Simulation summary

aqueous [Sn(OH)6]²⁻, octahedral, singlet / B3LYP-D4/C-PCM with no outer waters / shortest Sn–O(hydroxo) bond distance 2.088 Å / length of the longest tin–hydroxide bond 2.102 Å